Calculated properties

With r2SCAN meta-GGA, we obtain for chalcopyrite CdGeAs<sub>2</sub> [I-42d, tetragonal] a volume per atom of 25.3 Å³/atom.
With r2SCAN meta-GGA, we obtain for RhSb2 [P21/c] (+2.4% uniaxial strain along [100]) a longest center-to-vertex distance in the Sb coordination polyhedron of 2.894 Å and a mean ε<sub>trans</sub> of -0.647 %.
Calculations on Pd<sub>4</sub>CdAg<sub>2</sub> [Immm, orthorhombic] with SevenNet-0 (machine-learned potential) (remark: without LO-TO splitting) yield an ω<sub>max</sub>(Γ) of 171 1/cm.
Calculations on Ta<sub>3</sub>Zr<sub>2</sub>Fe<sub>2</sub> [C2/m, monoclinic] (-1.2% biaxial strain in the (001) plane) with r2SCAN meta-GGA yield a volume per atom of 17.2 Å³/atom.